H3PO4-mediated Si–N bond cleavage in the Si(NHSiH3)F2-NHSiH3 cluster model of SiN_x in water, 3 additional explicit water molecules, 1 M etchant, associative mechanism by LC-ωPBE-D3(BJ)/SMD//B3LYP-D4 (remark: this method missed its lab check; ωB97M-V's Si-N barriers are far below those from measured etch rates) → Gibbs free energy barrier at 25 °C (largest rise from the reactants or any preceding minimum) 35.5 kJ/mol, lg(k/s⁻¹) per bond from Eyring theory at 25 °C and c(etchant) = 1 mol/L 6.6
an interstitial H2 molecule in amorphous In-Ga oxide (In:Ga = 1:1), mean over sites beside voids by HSE06 (relaxed in HSE06) + transition-state theory with r2SCAN prefactors (remark: a learned potential made the glass; not checked against measurements) → log10 k, k in s⁻¹, for the lowest-barrier conversion H2 → one H on metal + one hydroxyl, charge state 0, 100 °C 5.0, log10 k, k in s⁻¹, for the lowest-barrier conversion H2 → one H on metal + one hydroxyl, charge state 0, 250 °C 7.0, log10 k, k in s⁻¹, for the lowest-barrier conversion H2 → one H on metal + one hydroxyl, charge state 0, 400 °C 8.1
amorphous SiO2 sandwiched between Ru(0001) electrodes, with extra oxygen at an areal density of 1.1 atoms/nm², heterointerface 2 by LAK (remark: one small model of the interface; the same calculation in HSE06 failed its lab check on electron barriers) → Φ_B,p at the metal/oxide interface 3.51 eV
(21-33) twin boundary in hafnium with the hexagonal close-packed structure by PBEsol (remark: not checked against measurements; may depend on the cell's size) → work of separation into two free surfaces 3.41 J/m²